DFT results

the aqueous cleavage of the Si-F bond of Si(OH)3-F by water (helped by F⁻) (with 3 extra explicit water molecules and 1 M etchant, via an associative route) was studied in LC-ωPBE-D3(BJ)/SMD//B3LYP-D4 (remark: this method missed its lab check), where its Gibbs energy barrier at 25 °C (largest rise from the reactants or any minimum reached first) equals 56.8 kJ/mol and its log10 of the Eyring rate per bond in s⁻¹ (25 °C, 1 mol/L of etchant) equals 2.8. Within r2SCAN+rVV10, Hf in place of Al at the 180° domain wall on (10-10) in wurtzite AlN (the zigzag inversion boundary IDB*, at +4% biaxial strain across the polar axis, charge +1, one defect per 94 Å² of wall) is found to have a shortest bond of Hf (at its best place at the wall) of 2.05 Å, a Bader charge of Hf (at its best place at the wall) of 2.38 e, a shortest bond of Hf (in its preferred domain) of 2.05 Å and a Bader charge of Hf (in its preferred domain) of 2.37 e. Within rev-vdW-DF2//r2SCAN+rVV10, the reaction [C4H10O3P]* + Ru(tmm)(CO)3 → [C4H10O3P]Ru(tmm)(CO)2* + CO (Ru(tmm)(CO)3 = tricarbonyl(trimethylenemethane)ruthenium) at a full inhibitor layer of butylphosphonic acid (bound by BuPO3H2 + OH* → PC4H10O3* + H2O; 3.4 per nm²) on amorphous SiO₂ with 4.1 OH/nm² (lateral cell area: 1.45 nm²) (remark: not checked against measurements; an unconfirmed saddle; one patch of a glass that a learned potential made; the slab has a lower form) is found to have a transition-state energy (relative to the separated reactants) of 1.30 eV and an activation barrier (from the adsorbed state) of 1.95 eV. N on O's site in amorphous In-Ga oxide (In:Ga = 1:1) (at an O site originally bonded to Ga at 1.88 Å, Ga at 1.93 Å, In at 2.17 Å, Fermi level at the conduction band minimum, against ½N2 and ½O2) was studied in r2SCAN meta-GGA (remark: a learned potential made the glass; not checked against measurements, and a related check on crystals missed; a single hole may be bound too weakly; one site in one model), where its formation energy (charge 0) equals 4.90 eV. An O atom (bonded to 3 In; 3.33 Å from the defect) at an O vacancy holding one H (charge +1; as H on metal; the missing O was bonded to 4 In; nearest metals In at 2.0 Å, In at 2.5 Å, In at 2.6 Å, In at 3.0 Å and In at 3.7 Å) in In₂O₃ in the amorphous phase was studied in HSE06 on r2SCAN geometries (remark: such values missed their lab check; a learned potential made the glass), where its quadrupole coupling C_Q of ¹⁷O equals 6.27 MHz. the intermediate in the aqueous oxidation of the Si-Si bond of SiH(OH)-SiH2 in the ring SiH(OH)(SiH2)3 (a cluster model of amorphous silicon) by peracetic acid (3 further explicit waters, etchant at 1 mol/L, multistep oxidation; at this point: adduct) was studied in ωB97M-V/SMD//B3LYP-D4, where its Si-Si Wiberg bond order (bond to the leaving group) equals 0.88, its intrinsic atomic orbital charge on the central Si equals 0.87 e and its intrinsic atomic orbital charge on the leaving Si equals 0.13 e. Cd at the [12̄10](101̄2) STGB in hcp Ti (tilt axis [12̄10], boundary plane (101̄2)) (lowest-energy site, one solute atom per 0.81 nm²) was studied in r2SCAN meta-GGA (remark: the host has moments that may be an artifact), where its shortest Cd-Ti distance from the solute equals 2.85 Å, its Hirshfeld magnetic moment of the Cd solute equals 0.00 μB and its Voronoi volume of the Cd solute equals 18.1 Å³. Within r2SCAN+rVV10, the reaction Si-H* + AlMe2Cl → Si-AlMeCl* + CH4 (ligand exchange on a hydrogen-ended surface) on Si(100)-(2×1), with one H on each dimer atom (1.18 nm² cell) is found to have a change in the cell's outward dipole (at the transition state, from the surface before the step) of 0.15 e Å, a Hirshfeld charge of the reacting Si atom (at the transition state) of 0.00 e, a Hirshfeld charge of the reacting H atom (at the transition state) of 0.00 e, a Hirshfeld charge of the reacting Al atom (at the transition state) of 0.39 e, a Hirshfeld charge of the reacting C atom (at the transition state) of -0.19 e and a change in the cell's outward dipole (after the step, with any gaseous product gone, from the surface before the step) of 0.04 e Å. A surface Rh atom (bonded to 9 Rh, and to N of the adsorbate; 0.1 Å above the adsorbate-free surface's top heavy atom) beside intact adsorbed aniline on bare Rh(111) (coverage 1.01 per nm²) was studied in r2SCAN on r2SCAN+rVV10 geometries, where its Bader charge of Rh (ground state) equals 0.09 e and its Bader charge of Rh (with the core hole, counting its charge) equals -0.03 e. Within transition-state theory on r2SCAN+rVV10, the reaction BH3(g) → BH2* + H* (dissociative adsorption) at the two atoms of one dimer (bare Ge and bare Ge) on clean Ge(001)-2×1, strained by −1.5% in its plane (2.48 nm² cell) (remark: this method missed its lab check on barriers) is found to have a log10 of the rate constant of crossing the barrier in s⁻¹ (from the adsorbed state, 300 °C) of 12.1 and a log10 of the rate constant of crossing the barrier in s⁻¹ (from the adsorbed state, 400 °C) of 12.2. the gas-phase dissociative ionization e⁻ + CuF(vtms) → Cu(vtms) + F⁺ + 2 e⁻ (vtms: vinyltrimethylsilane) was studied in ωB97M-V//ωB97X-D3(BJ) (remark: not checked against measurements), where its thermochemical threshold energy at 0 K equals 23.17 eV. Si–Si cleavage through NH₃-assisted water attack on SiH(SiH₃)₂-SiH₃ (a molecular model of silicon) in aqueous solution (with 3 extra explicit water molecules and 1 M etchant, via an associative route) was studied in ωB97M-V/SMD//B3LYP-D4 (remark: this method missed its lab check), where its gas-phase electronic part of the Gibbs energy barrier at 25 °C equals 108.9 kJ/mol, its continuum solvation part of the Gibbs energy barrier at 25 °C equals -69.5 kJ/mol, its zero-point part of the Gibbs energy barrier at 25 °C equals 8.9 kJ/mol, its thermal enthalpy part of the Gibbs energy barrier at 25 °C equals -0.7 kJ/mol and its entropic (-TΔS) part of the Gibbs energy barrier at 25 °C equals 54.4 kJ/mol. Within r2SCAN+rVV10, a shorted capacitor of polar (Pca21) Hf0.5Zr0.5O2 (001) between W(110) electrodes (8 cation planes thick, ordered alloy, at -1% biaxial strain, bcc W strained to fit the film, abrupt single-domain model, polarization counted from cubic fluorite, at the interface that the polarization points toward) (remark: not checked against measurements) is found to have a distance from the film's outermost cations to the electrode's first plane of 2.56 Å, a buckling of the electrode's first plane of 0.32 Å, a Bader charge of the nearer half of the electrode of -0.12 e/nm², a mean Bader charge of the film's outermost O of -1.26 e and a greatest height of the film's O beyond its outermost cations of 0.90 Å. Within r2SCAN meta-GGA, ZnO (wurtzite), Ca content 25% of cation sites ((0001) film, -1% biaxial strain, one Zn₃₆Ca₁₂O₄₈ SQS, single-domain) (remark: the same calculation in r2SCAN+rVV10 missed its lab check) is found to have a piezoelectric constant d33,f of a clamped film (along its normal) of 10.53 pm/V. Within r2SCAN meta-GGA, an O atom (bonded to 2 In and 1 Ga; 3.38 Å from the defect) at interstitial H (charge -1; as H on metal; nearest metals In at 1.9 Å, In at 1.9 Å, Ga at 2.8 Å, Ga at 2.8 Å and Zn at 3.2 Å) in InGaZnO₄ in the amorphous phase (remark: such values missed their lab check; a learned potential made the glass; usually not the lowest form at this charge; includes a lasting rearrangement of the glass) is found to have a quadrupole coupling C_Q of ¹⁷O of 4.22 MHz and a field-gradient asymmetry η of 0.21. Within ωB97X-D3(BJ), gaseous SOCl2⁻ (doublet, anion of: thionyl chloride) is found to have a harmonic wavenumber (mode 1 of 6 in ascending order) of 118 cm-1, a harmonic wavenumber (mode 2 of 6 in ascending order) of 138 cm-1, a harmonic wavenumber (mode 3 of 6 in ascending order) of 179 cm-1, a harmonic wavenumber (mode 4 of 6 in ascending order) of 235 cm-1, a harmonic wavenumber (mode 5 of 6 in ascending order) of 358 cm-1 and a harmonic wavenumber (mode 6 of 6 in ascending order) of 1216 cm-1. Within HSE06//r2SCAN+rVV10, the removal of one surface atom as H2O(g) on initially clean m-ZrO₂(1̄11) with an adsorbed HBr density of 10.5 × 10¹⁴ cm⁻² (lateral cell area of 1.33 nm²) (remark: not checked against measurements; a rebuilt layer, which a real surface needn't reach; an upper bound) is found to have a removal energy (at the easiest site found, with any ligands taken from the surface) of 0.71 eV. HfO₂:Al,F (antipolar Pbca, Al = 3.12% of cations, F = 1.56% of anions) (zero stress, one Hf₃₁AlO₆₃F special quasirandom structure (SQS)) was studied in r2SCAN+rVV10, where its mean Bader charge of Al equals 2.60 e, its mean Bader charge of Hf equals 2.73 e, its mean Bader charge of O equals -1.37 e and its mean Bader charge of F equals -0.83 e. The ligand transfer F* + BBr3 → Br* + BFBr2, which hands Br to a top Hf atom (originally bonded to 6 F) on HfF₄ surface with (100) orientation (lateral cell area of 1.52 nm²) was studied in r2SCAN+rVV10 (remark: not checked against measurements), where its adsorption energy before reaction (negative if bound) equals -0.73 eV, its reaction energy (from the separated reactants to the separated products) equals -0.45 eV, its reaction energy (from the separated reactants to the adsorbed products, before desorption) equals -0.67 eV and its desorption energy of the gaseous product equals 0.22 eV. The reaction N-H* + MoCl5 → N-MoCl4* + HCl at a full inhibitor layer of methanesulfonic acid (bound by MeSO3H + NH2* → CH3SO3* + NH3; 3.4 per nm²) on amorphous Si₃N₄ with 4.3×10¹⁴ cm⁻² NH₂ and 4.3×10¹⁴ cm⁻² NH (cell footprint 1.16 nm², gas pressure set to 10 Pa) was studied in transition-state theory on r2SCAN+rVV10 (remark: not checked against measurements; an unconfirmed saddle; its edge-sharing tetrahedra may be unusually reactive; one patch of a glass that a learned potential made; the slab has a lower form; with estimated vibrations), where its log10 of the net rate per site in s⁻¹, ignoring competing reactions (250 °C) equals -14.7, its log10 of the net rate per site in s⁻¹, ignoring competing reactions (400 °C) equals -11.9 and its log10 of the net rate per site in s⁻¹, ignoring competing reactions (550 °C) equals -10.1. Within r2SCAN+rVV10, CH4 adsorbed on hydroxylated α-Al2O3(0001), with 15.3 bridging OH per nm² (coverage 0.73 per nm², intact) is found to have a net Bader charge on the adsorbate of 0.00 e and a vacuum level shift on adsorption of 0.02 eV. Within DD-r2SCAN, a N substitutional on O in cuprite Cu₂O (ground-state configuration in each charge state) (remark: not checked against measurements) is found to have a transition level above valence band (+1/0) of 0.08 eV, a pressure coefficient of the transition level's height above the valence band (+1/0) of 0 meV/GPa and a pressure coefficient of the transition level's depth below the conduction band (+1/0) of 21 meV/GPa. polar orthorhombic (Pca21) Hf0.5Zr0.5O2 with Al on 6.25% of the cation sites and compensating vacancies on 1.56% of the O sites ((001) film at -2% biaxial strain, one quasi-random Hf15Zr15Al2O63 cell, uniform polarization reversal with the polar and spacer layers swapping roles) was studied in DFT (PBEsol) (remark: the same calculation in r2SCAN+rVV10 missed its lab check; real films switch at far lower fields), where its intrinsic coercive field from the path's steepest slope (forward) equals 9.1 MV/cm and its intrinsic coercive field from the path's steepest slope (backward) equals 3.9 MV/cm. Within PBE0-D3(BJ)//ωB97X-D3(BJ), the gas-phase ion-pair formation e⁻ + XeF4 → XeF3⁺ + F⁻ + e⁻ (remark: not checked against measurements) is found to have a thermochemical threshold energy at 0 K of 9.84 eV. Within transition-state theory on r2SCAN+rVV10, the reaction Si-H + HF → Si-F + H2 of one molecule with one Si-H bond in hydrogenated amorphous silicon carbide (SiC:H) with 42% H (modelled as Si40C44H60) (at one 1.49 Å bond picked for a low transition state, with the attacked Si bonded to H at 1.49, C at 1.85, C at 1.93 and C at 1.97 Å, and the leaving H to 1 Si) (remark: not checked against measurements; the glass is a bond-switching model; no tunnelling or back reaction) is found to have a log10 of the prefactor in s⁻¹ (including the zero-point term, 900 °C) of 12.7. Cu substitution for Si at the (101) TB in MnP-type NiSi (one segregated atom for every 1.01 nm² of boundary) was studied in RPBE (remark: not checked against measurements; the fracture surfaces are metastable), where its Rice-Wang change in the work of separation per solute atom (negative if embrittling) (solute at its most stable site on either fracture surface) equals -0.30 eV. Within HISS, an N dangling bond (backed by three Al) with S in place of the N near the interface of Al2O3 on Al0.25Ga0.75N(0001) (distance from interface 2 1.3 Å, within Al₀.₂₅Ga₀.₇₅N, (0001̄) N-face in contact with Al₂O₃) (remark: one site in one model; shallow levels aren't counted) is found to have a stable charge across the gap of Al0.25Ga0.75N of 0.00 e. The reaction O-H* + HfCp(NMe2)3 → O-Hf(C5H5)(NMe2)2* + HNMe2 (HfCp(NMe2)3 = (cyclopentadienyl)tris(dimethylamido)hafnium) at a full inhibitor layer of bis(dimethylamino)dimethylsilane (bound by SiMe2(NMe2)2 + H* → SiC4H12N* + C2H7N; 1.7 per nm²) on amorphous HfO₂ with 6.7 OH/nm² (cell footprint 1.19 nm², gas pressure set to 10 Pa) was studied in transition-state theory on optB88-vdW//r2SCAN+rVV10 (remark: not checked against measurements; one patch of a glass that a learned potential made; with estimated vibrations), where its Arrhenius activation energy of the reaction from the adsorbed state (250 °C) equals 1.97 eV, its log10 of the rate constant of the reaction from the adsorbed state in s⁻¹ (250 °C) equals -10.9 and its log10 of the reaction probability per collision (250 °C) equals -21.4. Within HSE06 (relaxed in HSE06), interstitial O in amorphous In-Zn-O with an In/Zn atomic ratio of 1/2 (at a site where it rests at charge 0 as a peroxide ion, with O bonded to Zn at 1.97 Å, In at 2.09 Å, and O bonded to Zn at 2.06 Å, Zn at 2.12 Å, Zn at 2.18 Å, Fermi level at the conduction band minimum, against ½O2) (remark: a learned potential made the glass; not checked against measurements, and a related check on crystals missed; one site in one model; a lower form of another sort isn't counted) is found to have a formation energy (charge -1) of 0.60 eV. An ordered monolayer of the alcohol C18H38O (R-OH → RO* + H*, R = octadecyl, H* on a surface anion) on pristine m-WO₃(001) was studied in BEEF-vdW on rev-vdW-DF2 geometries (remark: this kind of calculation missed its lab check; at one density or more, protons moved, so the layer isn't quite the equation's product), where its packing density with the lowest energy per molecule (out of 1.84 and 3.69) equals 3.69 molecules/nm². Within r2SCAN+rVV10, a zero-bias junction of FE Hf₀.₅Zr₀.₅O₂(001) (Pca2_1) with Ti-terminated TiN(111) on both sides (8 cation planes thick, ordered alloy, rock-salt TiN strained to fit the film, abrupt single-domain model, polarization counted from cubic fluorite, polarized from bottom to top, with one O vacancy between cation planes 1 and 2 from the bottom, on a site that is fourfold in the bulk, one per 79 Å², neutral cell, planes counted from the interface that the polarization points away from) (remark: not checked against measurements; the film became distorted at an interface) is found to have a mean cation Bader charge in cation plane 1 of 2.06 e, a mean cation Bader charge in cation plane 2 of 2.59 e, a mean cation Bader charge in cation plane 3 of 2.67 e, a mean cation Bader charge in cation plane 4 of 2.67 e, a mean cation Bader charge in cation plane 5 of 2.67 e and a mean cation Bader charge in cation plane 6 of 2.63 e. Within DFT (PBEsol), N at the Σ5 symmetric tilt grain boundary on the (210) plane with [001] tilt axis in fcc Cu (one segregated atom for every 0.86 nm² of boundary) (remark: the same calculation in r2SCAN missed its lab check) is found to have a segregation energy from an interstitial site in bulk Cu (negative if bound) (most stable site) of -0.75 eV.